Calculated properties

Crystal  Theory  Remark  Log10 of an upper bound on the high-pressure rate constant in s⁻¹ (200 °C)
the gas-phase reaction [Cd(OMe)2]2 → 2 Cd(OMe)2  a collision-limit estimate on CCSD(T)//PBE0-D3(BJ)  not checked against measurements  1.2